Calculations on Y substituting for Ba (site 1 of 3) in Ba5Ta4O15 (P-3m1) (1 in 5) with DFT-PBEsol (remark: doubtful) yield a calculated largest gap near EF of 3.096 eV. When undoped Ba5Ta4O15 (layered perovskite type, P-3m1) is measured, the band gap is 3.9 eV (powder).

Calculations on a (10-10) slab of trigonal Mo3W2Ta4 (P-3m1, trigonal) (film thickness 3.9 Å) with DFT-r2SCAN yield a calculated band gap of 0.00 eV.

With HISS, we obtain for orthorhombic Al6AgNiTi4 (Imm2, orthorhombic) an average DOS within approximately ±0.4 eV of the Fermi level of 0.426 states/eV per atom.

With DFT-r2SCAN, we obtain for monoclinic BiYO4 (P2/c, monoclinic) a calculated band gap of 1.18 eV.

With PBEsol+DMFT, we obtain for a (100) slab of tetragonal VMnYSi2 (I-4m2, tetragonal) (film thickness 5.7 Å) a largest long-lived d-shell local moment in the paramagnetic state of 2.321 Bohr magnetons and a highest instantaneous on-site magnetic moment of the d electrons of 2.868 Bohr magnetons.

With GFN1-xTB (tight binding), we obtain for SnGe8Si (R3m) an average DOS within approximately ±0.4 eV of the Fermi level of 0.097 states/eV per atom.

Calculations on the V_Na^{0} defect (site 2 of 2) in hexagonal disodium peroxide (NaO) (P63/mmc, hexagonal) (supercell size: 32 atoms) with LDA+U yield a net magnetic moment of the simulation cell (spin only) of 1 Bohr magnetons and a largest atomic spin magnetic moment of 0.112 Bohr magnetons.

With optB86b-vdW, we obtain for the V_Mg^{0} defect in rhombohedral HfIn2MgO6 (R3, rhombohedral) (supercell size: 40 atoms) a net magnetic moment of the simulation cell (spin only) of 2 Bohr magnetons and a largest atomic spin magnetic moment of 0.279 Bohr magnetons.

With r²SCAN+SOC, we obtain for a (110) slab of cubic InCu2Hf (Fm-3m, cubic) (film thickness 4.5 Å) a calculated band gap of 0.00 eV.

With r²SCAN+rVV10, we obtain for the Co_Ta defect in wolframite indium orthotantalate (1 out of 4) a net magnetic moment of the simulation cell (spin only) of 2 Bohr magnetons and a largest atomic spin magnetic moment of 0.894 Bohr magnetons.

Calculations on the V_S^{0} defect in a sheet of Ga3InSe3S (supercell size: 48 atoms) with DFT-PBEsol yield an ionisation energy of 5.59 eV.

Calculations on a sheet of PtS2 (Pbca) (1 layer) with DFT-HSE06 yield an ionisation energy of 6.30 eV.

Calculations on orthorhombic Cu3PdRuCo2 (Fmm2, orthorhombic) with DFT-r2SCAN yield a magnetization M of 0.60 μB per atom.

With PBEsol+U, we obtain for the (100) surface of Cs2UO4 (I4/mmm) (6.6 Å film) an E_surf of 0.49 J m-2.

Calculations on trigonal CrMgF6 (P312, trigonal) with PET-OMat-S (machine-learned potential) yield a bulk modulus B0 of 55 GPa.

With r²SCAN+rVV10+SOC, we obtain for the P_i^{0} defect in tetragonal Rh3YP (I4mm, tetragonal) (supercell size: 25 atoms) an average DOS within approximately ±0.4 eV of the Fermi level of 0.472 states/eV per atom.

With DFT-PBEsol, we obtain for a (10-10) slab of hexagonal Al3Ni2CoZr3 (P-62m, hexagonal) (film thickness 5.9 Å) a calculated band gap of 0.00 eV.

With DFT-r2SCAN, we obtain for the (11-20) surface of Rb4BeP2 (R-3m) (14.4 Å film) a calculated direct band gap of 0.762 eV.

With DFT-r2SCAN, we obtain for the Ni_N defect in cubic silver tetracyanoborate (AgBC4N4) (P-43m, cubic) (1 out of 16) a net magnetic moment of the simulation cell (spin only) of 1 Bohr magnetons and a largest atomic spin magnetic moment of 0.367 Bohr magnetons.

With r²SCAN+SOC, we obtain for the S_O defect (4-fold site) in rhombohedral PuSrO4 (R-3m, rhombohedral) (1 out of 16) a net magnetic moment of the simulation cell (spin only) of 7.732 Bohr magnetons, a largest atomic spin magnetic moment of 2.623 Bohr magnetons and a maximum on-site orbital magnetic moment (absolute value) of 1.733 Bohr magnetons.

With DFT-PBEsol, we obtain for tetragonal Cu3PdPt2 (P4/mmm, tetragonal) (remark: without LO-TO splitting) a highest-frequency Γ mode without LO–TO splitting of 242 cm^-1.

Calculations on the Cu_i^{0} defect in monoclinic Ga5InAs5Sb (Pm, monoclinic) (24-atom supercell, elemental reference states) with DFT-PBEsol (remark: doubtful) yield a formation energy E_f of 1.45 eV.

Calculations on the Ti_Al defect in CsCl-type AlPd (1 out of 16) with r²SCAN+D3(BJ)-ATM yield an average DOS within approximately ±0.4 eV of the Fermi level of 0.391 states/eV per atom.

With DFT-HSE06, we obtain for the Te_S defect (site 5 of 5) in monoclinic Pb5Mg2S5Se2 (Cm, monoclinic) (1 out of 15) (remark: doubtful: it includes the strain energy of another functional's geometry) a substitutional energy of 0.63 eV.

Calculations on rhombohedral Mn6Cr2ZrHf3 (R3m, rhombohedral) with DFT-r2SCAN (remark: doubtful) yield an average DOS within approximately ±0.4 eV of the Fermi level of 0.614 states/eV per atom, a DOS spin polarization near EF of 9.30 % and a largest atomic spin magnetic moment of 2.097 Bohr magnetons.

Calculations on the (11-20) surface of RuCo2Ni (R3m) (6.3 Å film) with DFT-r2SCAN yield a magnetization M of 1.30 μB per atom.

Calculations on the Hf_Ca defect in tetragonal In5ZnCa (P4/mmm, tetragonal) (1 out of 4) with DFT-PBEsol yield an average DOS within approximately ±0.4 eV of the Fermi level of 0.401 states/eV per atom.

With SCAN+rVV10, we obtain for the Li_Ag defect in trigonal silver fulminate (AgNCO) (1 out of 6) (remark: doubtful: it includes the strain energy of another functional's geometry) a substitutional energy of -2.65 eV.

Calculations on a (11-20) slab of rhombohedral KO3Br (R3m, rhombohedral) (film thickness 11.9 Å) with DFT-PBEsol yield an E_surf of 0.16 J m-2.

Calculations on the V_Al^{0} defect in tetragonal ordered LaGa0.8Al0.2 (P4/mmm, tetragonal) (40-atom supercell, elemental reference states) with DFT-r2SCAN yield a formation energy E_f of 1.04 eV.

Calculations on the Pt_Rh defect in tetragonal Rh4CaP3 (P4/mmm, tetragonal) (1 out of 16) with DFT-r2SCAN yield an a-axis length of 3.966 Å, a c of 7.634 Å, a ⟨dNN⟩ (dopant site, 4-fold coordination) of 2.454 Å and a per-atom volume change ΔV/V0 of 0.336 %.

Calculations on the (010) surface of HgZn2SSe2 (Cm) (4.0 Å film) with HISS (remark: doubtful: it includes the strain energy of another functional's geometry) yield an E_surf of 0.26 J m-2.